Simulation summary

Compound & Symmetry & Functional & Remark & HSE06 mean altermagnetic band splitting [eV] \\
\hline
LiMn₂CuAs₂ & P4/nmm, #129 & a test of r2SCAN's magnetic order (no splitting calculated) & - & 0.000 \\
Mn₂TlAsTe & Cmcm, #63 & a test of r2SCAN's magnetic order (no splitting calculated) & - & 0.000 \\
Ca₂CrSbO₆ & P2₁/m, #11 & a study of an altermagnet's splitting in HSE06 (with r2SCAN+U's k-mesh correction) & - & 0.011 \\
Ca2LuRuO6 & P21/c & a study of an altermagnet's splitting in HSE06 (with r2SCAN's k-mesh correction) & from a coarse k-mesh & 0.041 \\
CoIBr & I2₁2₁2₁, #24 & a study of an altermagnet's splitting in HSE06 (with r2SCAN+U+rVV10's k-mesh correction) & - & 0.089 \\
NiMnCl₄ & P2₁2₁2, #18 & a study of an altermagnet's splitting in HSE06 (with r2SCAN+U's k-mesh correction) & - & 0.071 \\
SrCaMnSb₂ & Pna2₁, #33 & a study of an altermagnet's splitting in HSE06 (with r2SCAN's k-mesh correction) & from a coarse k-mesh & 0.019 \\
FePdF₆ & R3̄, #148 & a test of r2SCAN+U's magnetic order (no splitting calculated) & - & 0.000 \\
CsMnVF6 & Imma & a study of an altermagnet's splitting in HSE06 (with r2SCAN+U's k-mesh correction) & - & 0.062 \\
Ag₃O₄ & P2₁/c, #14 & a test of r2SCAN's magnetic order (no splitting calculated) & - & 0.000 \\
NiMnF₄ & P4̄2₁m, #113 & a study of an altermagnet's splitting in HSE06 (with r2SCAN's k-mesh correction) & from a coarse k-mesh & 0.053 \\
CoICl & Cc, #9 & a study of an altermagnet's splitting in HSE06 (with r2SCAN+rVV10's k-mesh correction) & from a coarse k-mesh & 0.068 \\
MnICl & Pmn2₁, #31 & a study of an altermagnet's splitting in HSE06 (with r2SCAN+U+rVV10's k-mesh correction) & - & 0.042 \\
AgF2 & Cmce & a study of an altermagnet's splitting in HSE06 (with r2SCAN's k-mesh correction) & - & 0.052 \\
LiFe₃O₂F₆ & P4̄2₁m, #113 & a study of an altermagnet's splitting in HSE06 (with r2SCAN+U's k-mesh correction) & from a coarse k-mesh & 0.085 \\
K₂AgHgCl₆ & P2₁/c, #14 & a test of r2SCAN+rVV10's magnetic order (no splitting calculated) & - & 0.000 \\